Calculated properties

[GGA-PBEsol] H grain boundary diffusion along the Σ9 (221)[11̄0] symmetric tilt boundary in fcc Rh (remark: the same calculation in r2SCAN missed its lab check): segregation energy referenced to the solute's lowest-energy site in bulk Rh (negative values favor segregation) = -0.34 eV